## dissociation of adsorbed SiH3 into adsorbed SiH2 and H on Mo(321)
rev-vdW-DF2 results
Si-H bond length in the transition state (breaking bond): 2.03 Å
magnitude of the TS imaginary frequency with the slab atoms held fixed: 570 1/cm
total net Bader charge of the adsorbed species in the TS geometry: -0.68 e
ΔZPE‡ (forward): -0.07 eV

## reaction Si3H8* + Cl* → SiH3SiH2SiH2* + HCl* on Si-terminated C54-TiSi2(111) precovered with 10.3 Cl per nm², cell cross-section 1.36 nm^2
rev-vdW-DF2 results
remark: the layer has a lower arrangement that the search missed; the barrier may be too high, as the path starts above the reactants' lowest state; the surface itself rearranges; may include a further rebuilding of the surface
Si-H bond length in the transition state (breaking bond): 1.84 Å
d(H–Cl) at the transition state for the incipient bond: 1.53 Å
magnitude of the TS imaginary frequency with the slab atoms held fixed: 629 1/cm
total net Bader charge of the adsorbed species in the TS geometry: -0.26 e
ΔZPE‡ (forward): -0.09 eV

## *SiHI → *SiI + *H on t-MoSi2(112) (tetragonal phase, Si-terminated)
rev-vdW-DF2 results
remark: the surface itself rearranges
Si-H bond length in the transition state (breaking bond): 2.00 Å
magnitude of the TS imaginary frequency with the slab atoms held fixed: 423 1/cm
total net Bader charge of the adsorbed species in the TS geometry: -0.32 e
ΔZPE‡ (forward): -0.06 eV

## surface step SiH3OC(CH3)(CHC(CH3)(O))* → SiH2OC(CH3)(CHC(CH3)(O))* + H* on the Ni/Si-terminated NiSi(111) surface
rev-vdW-DF2 results
remark: the barrier may be too low, as DFT didn't follow the whole path
Si-H bond length in the transition state (breaking bond): 2.24 Å
magnitude of the TS imaginary frequency with the slab atoms held fixed: 373 1/cm
total net Bader charge of the adsorbed species in the TS geometry: -1.69 e
ΔZPE‡ (forward): -0.09 eV